DFT results

With r²SCAN-D4//ωB97X-D3(BJ), we obtain for the gas-phase dissociative ionization e⁻ + Ta(NtBu)(NEtMe)3 → Ta(NEtMe)3⁺ + NtBu + 2 e⁻ (remark: not checked against measurements) a reaction threshold energy from thermochemistry at 0 K of 10.72 eV. Calculations on one Cl atom replacing one O atom in amorphous In-Ga-Zn oxide (In:Ga:Zn atomic ratio 2:3:1) (at an O site originally bonded to Ga at 1.87 Å, Ga at 2.04 Å, In at 2.26 Å, In at 2.41 Å, Fermi level at the conduction band minimum, against ½Cl2 and ½O2) with DFT (r2SCAN) (remark: a learned potential made the glass; not checked against measurements; one site in one model; may include the glass's own relaxation; in a larger cell the conduction band may take its electrons) yield a formation energy at charge -1 of 3.83 eV. Calculations on the Σ25[11-2](534) STGB in BCC Fe with RPBE (remark: the same calculation in r2SCAN missed its lab check) yield a grain-boundary energy, γGB of 1.310 J/m^2. With ωB97X-D3(BJ), we obtain for gaseous C5F10O (name: perfluoro(3-methyl-2-butanone)) a minimum Hirshfeld charge on a single F atom of -0.08 e, a maximum Hirshfeld partial charge among the F atoms of -0.07 e, a minimum Hirshfeld charge on a single C atom of 0.04 e, a maximum Hirshfeld partial charge among the C atoms of 0.23 e and a charge on the O atom from Hirshfeld population analysis (HPA) of -0.17 e.